Computed values

With DD-RSH-CAM, we obtain for Ce on Hf's site in HfO2 (Pca21) (remark: this charge state isn't settled) a Ce–O nearest-neighbour bond length for charge -2 of 2.23 Å and an off-center displacement of Ce (charge state -2) of 0.10 Å. With r2SCAN+rVV10, we obtain for one H2 molecule in a-C:H with a hydrogen content of 36 at.% (simulation cell C$_{96}$H$_{54}$) (at rest in the deepest energy well of a single cell, centered 2.8 Å from the closest atom of the undisturbed matrix, with a closest H–H contact of 2.56 Å) (remark: the glass is a bond-switching model) a net charge of the molecule from Bader analysis of 0.00 e, an intramolecular bond length of 0.747 Å, a maximum atomic displacement of the glass of 0.03 Å and a deformation energy of the glass of 0.00 eV.